DFT results

1. Cd4SSe3 (Pmmm), on the lattice of Sn4SSe3: DFT (PBEsol) avg. NN distance r<sub>NN</sub> 2.908 Å, avg. NN distance at the Cd site (6 neighbors) 2.946 Å